Calculated properties

Crystal & Space group & Method & E(VB) − E(VB−1) [eV] \\
\hline
lintisite (Na$_3$LiTi$_2$Si$_4$O$_{14}$·2H$_2$O) & - & DFT-r2SCAN & 0.00 \\
rhombohedral BaZn(CO$_3$)$_2$ & R-3, rhombohedral & DFT-r2SCAN & 0.01 \\
triclinic C$_{15}$H$_{19}$NO$_3$S & P-1, triclinic & r2SCAN+rVV10 & 0.15 \\
tetragonal calcium selenogallate (CaGa$_2$Se$_4$) & I422, tetragonal & r2SCAN+rVV10 & 0.07 \\
Na2ZnGe2S6 & Cc & DFT-r2SCAN & 0.03 \\
stillwellite-type strontium boroarsenate & - & DFT-r2SCAN & 0.77 \\
Rb2Li5B7O14 & Ama2 & DFT-r2SCAN & 0.00 \\
cubic Fr$_2$NaSbF$_6$ & Fm-3m, cubic & DFT-r2SCAN & 2.69 \\
hexagonal Rb$_2$Na$_3$CuAs$_2$ & P6$_3$/mmc, hexagonal & r2SCAN+rVV10 & 0.00 \\
YSb3O9 & P21/m & DFT-r2SCAN & 0.00 \\
cubic PtP$_4$F$_{12}$ & I-43m, cubic & r2SCAN+rVV10 & 0.00 \\
Sr2CuReN4 & P21/m & DFT-r2SCAN & 0.34 \\
orthorhombic Sr$_2$MgMoN$_4$ & Pmmn, orthorhombic & DFT-r2SCAN & 0.00 \\
Na3Pr(BO3)2 & P21/c & DFT-r2SCAN & 0.00 \\
tetragonal RuGa$_3$ & P4$_2$/mnm, tetragonal & DFT-r2SCAN & 0.00 \\
monoclinic K$_2$Ni(C$_4$O$_2$S$_2$)$_2$·2H$_2$O & P2$_1$/c, monoclinic & r2SCAN+rVV10 & 0.00 \\
rhombohedral YCuTeS & R-3m, rhombohedral & DFT-r2SCAN & 0.00 \\
monoclinic Rb$_2$KTl$_3$F$_6$ & C2/m, monoclinic & DFT-r2SCAN & 0.00 \\
orthorhombic CoAsO$_4$ & Imma, orthorhombic & r2SCAN+U & 0.00 \\
Tl6AtBr5 & C2/m & r2SCAN+rVV10 & 0.39 \\
orthorhombic SrPb$_4$Se$_5$ & Immm, orthorhombic & r2SCAN+rVV10 & 0.37 \\
triclinic C$_{42}$H$_{30}$N$_2$O$_2$ & P-1, triclinic & r2SCAN+rVV10 & 0.07 \\
monoclinic KLiAgCl$_3$ & P2$_1$/m, monoclinic & r2SCAN+rVV10 & 0.00 \\
orthorhombic Cs$_2$Sb & Pnma, orthorhombic & r2SCAN+rVV10 & 0.00 \\